Computed values

HSE06 run on F on N's site with added H near the interface of Al2O3 on GaN(0001), 0.4 Å into the GaN from interface 1, the Ga face, (0001), of GaN against Al2O3 (remark: one site in one model; not checked against measurements) finished: binding energy (positive if bound) relative to interstitial H 5.1 Å into the GaN (Fermi level at the VBM of GaN) = 0.50 eV, binding energy (positive if bound) relative to interstitial H 5.1 Å into the GaN (Fermi level at mid-gap of GaN) = 0.50 eV